First-principles data

## bare (0001) face of beta-Si3N4, N atom (bonded to 2 C, and to Si of the surface) of intact adsorbed pyridine, coverage 0.67 per nm²
HSE06 ΔSCF on r2SCAN+rVV10 geometries results
remark: its lab check passed, but had no case like this; the surface is metastable, as it has a lower form
binding energy Eb of the nitrogen 1s level with respect to the vacuum level of the surface without adsorbates (calibrated to one measured line): 403.70 eV
N 1s binding energy shift relative to the substrate peak: 1.04 eV